DFT results

Crystal; System; Functional; Remark; Result
amorphous In-Ga-Zn-O (In:Ga:Zn = 4:1:1); "O atom (bonded to 2 In and 1 Ga; 3.06 Å from the defect) at an O vacancy with one H 3.7 Å away (charge -1; as H on metal; the missing O was bonded to 4 In; the metals nearest to the vacant site are Ga at 1.7 Å, In at 1.7 Å, In at 1.8 Å, In at 3.2 Å and Zn at 3.6 Å)"; HSE06 on r2SCAN geometries; "such values missed their lab check; a learned potential made the glass; it may ionize in a larger cell; metals trap two of the electrons, and in HSE06 such forms are almost never as stable as charge +1; the sign means little, as η is near 1"; ¹⁷O quadrupole coupling C_Q (eQV_zz/h) -3.68 MHz
amorphous In-Ga-Zn oxide (In:Ga:Zn = 1:4:1); O atom (bonded to 1 In and 2 Ga at 1.81 to 2.10 Å), defect-free, quenched sample 3; r2SCAN with semicore states; "such values missed their lab check; a learned potential made the glass; the sign means little, as η is near 1"; ¹⁷O quadrupole coupling C_Q (eQV_zz/h) 3.43 MHz
amorphous InGaZnO4; "O atom (bonded to 2 Ga and 1 Zn; 3.98 Å from the defect) at an O vacancy holding one H (charge -1; as H on metal; the missing O was bonded to 2 In and 2 Zn; nearest metals Zn at 1.8 Å, Zn at 2.0 Å, In at 2.1 Å, In at 2.6 Å and Zn at 3.8 Å)"; LAK on r2SCAN geometries; "such values missed their lab check; a learned potential made the glass; it may ionize in a larger cell; metals trap two of the electrons, and in HSE06 such forms are almost never as stable as charge +1"; ¹⁷O quadrupole coupling C_Q (eQV_zz/h) 5.00 MHz
non-crystalline In-Zn oxide of metal composition In:Zn = 1:2; "O atom (bonded to 2 In and 2 Zn; 2.94 Å from the defect) at an O vacancy (charge +2; the missing O was bonded to 2 In and 2 Zn; nearest metals In at 2.2 Å, Zn at 2.2 Å, In at 2.3 Å, Zn at 2.8 Å and Zn at 3.4 Å)"; r2SCAN; "such values missed their lab check; a learned potential made the glass"; "¹⁷O quadrupole coupling C_Q (eQV_zz/h) -3.29 MHz; EFG asymmetry parameter η 0.83"
amorphous Ga-Zn oxide (Ga:Zn = 1:2); O atom (bonded to 1 Ga and 2 Zn at 1.83 to 1.97 Å), defect-free, quenched sample 5; LAK on r2SCAN geometries; "such values missed their lab check; a learned potential made the glass; the sign means little, as η is near 1"; ¹⁷O quadrupole coupling C_Q (eQV_zz/h) 3.95 MHz
amorphous In-Zn oxide (In:Zn = 1:1); "O atom (of a hydroxyl; neighbours In at 2.17 Å (which has 5 O), Zn at 2.18 Å (5 O), In at 2.36 Å (5 O); H at 0.985 Å; 0.98 Å from the defect) at interstitial H (charge -1; as a hydroxyl; nearest metals Zn at 2.5 Å, Zn at 2.5 Å, In at 2.6 Å, In at 2.9 Å and In at 3.1 Å)"; HSE06 on r2SCAN geometries; "such values missed their lab check; a learned potential made the glass; it may ionize in a larger cell; metals trap two of the electrons, and in HSE06 such forms are almost never as stable as charge +1; includes a lasting rearrangement of the glass"; "¹⁷O quadrupole coupling C_Q (eQV_zz/h) -4.92 MHz; EFG asymmetry parameter η 0.40"
amorphous In-Ga-Zn oxide (In:Ga:Zn = 5:1:6); "O atom (of a hydroxyl; neighbours Zn at 2.04 Å (which has 4 O), Zn at 2.22 Å (5 O), In at 2.52 Å (6 O); H at 0.970 Å; 0.97 Å from the defect) at interstitial H (charge +1; as a hydroxyl; nearest metals Zn at 2.4 Å, Ga at 2.6 Å, Zn at 2.6 Å, Zn at 2.7 Å and In at 2.8 Å)"; HSE06 on r2SCAN geometries; "such values missed their lab check; a learned potential made the glass"; "¹⁷O quadrupole coupling C_Q (eQV_zz/h) -6.29 MHz; EFG asymmetry parameter η 0.43"
amorphous In-Ga-Zn-O (In:Ga:Zn = 3:1:1); "O atom (of a hydroxyl; neighbours Zn at 2.10 Å (which has 3 O), In at 2.30 Å (6 O), In at 2.36 Å (6 O); H at 0.981 Å; 0.98 Å from the defect) at interstitial H (charge -1; as a hydroxyl; nearest metals In at 2.6 Å, Zn at 2.8 Å, In at 2.8 Å, In at 2.9 Å and In at 3.0 Å)"; HSE06 on r2SCAN geometries; "such values missed their lab check; a learned potential made the glass; it may ionize in a larger cell; metals trap two of the electrons, and in HSE06 such forms are almost never as stable as charge +1; includes a lasting rearrangement of the glass"; "¹⁷O quadrupole coupling C_Q (eQV_zz/h) -5.70 MHz; EFG asymmetry parameter η 0.30"
amorphous In-Ga-Zn-O (In:Ga:Zn = 1:3:6); "O atom (bonded to 1 In, 1 Ga and 1 Zn; 3.48 Å from the defect) at an O vacancy (charge 0; the missing O was bonded to 1 In, 1 Ga and 2 Zn; nearest metals Zn at 1.6 Å, Zn at 1.7 Å, In at 2.2 Å, Ga at 2.4 Å and Zn at 2.8 Å)"; HSE06 on r2SCAN geometries; "such values missed their lab check; a learned potential made the glass"; ¹⁷O quadrupole coupling C_Q (eQV_zz/h) 3.45 MHz
amorphous In-Ga-Zn-O (In:Ga:Zn = 3:2:1); "O atom (bonded to 2 In and 1 Ga; 3.36 Å from the defect) at an O vacancy holding one H (charge +1; as H on metal; the missing O was bonded to 3 In; nearest metals In at 2.0 Å, In at 2.5 Å, In at 3.2 Å, In at 3.3 Å and Ga at 3.5 Å)"; HSE06 on r2SCAN geometries; "such values missed their lab check; a learned potential made the glass"; ¹⁷O quadrupole coupling C_Q (eQV_zz/h) 6.10 MHz
amorphous In-Ga oxide (In:Ga = 1:5); "O atom (bonded to 3 Ga; 3.19 Å from the defect) at an O vacancy (charge +2; the missing O was bonded to 1 In and 2 Ga; nearest metals Ga at 2.5 Å, In at 2.7 Å, In at 3.4 Å, Ga at 3.6 Å and Ga at 3.7 Å)"; HSE06 on r2SCAN geometries; "such values missed their lab check; a learned potential made the glass; includes a lasting rearrangement of the glass"; ¹⁷O quadrupole coupling C_Q (eQV_zz/h) 5.53 MHz
non-crystalline Ga-Zn oxide of metal composition Ga:Zn = 5:1; "O atom (bonded to 3 Ga; 3.19 Å from the defect) at interstitial H (charge +1; as a hydroxyl; nearest metals Ga at 2.4 Å, Ga at 2.4 Å, Ga at 2.4 Å, Ga at 2.5 Å and Ga at 2.9 Å)"; LAK on r2SCAN geometries; "such values missed their lab check; a learned potential made the glass"; ¹⁷O quadrupole coupling C_Q (eQV_zz/h) 5.67 MHz